Calculated properties

PBEsol run on Hf2SnO6 (I4/mmm), at 4 GPa finished: volume = 11 Å³/atom